First-principles data

isotropic Eliashberg theory in PBEsol predicts that TiTeSe (P3m1) has a superconducting transition temperature from isotropic Eliashberg theory of 0.1 K.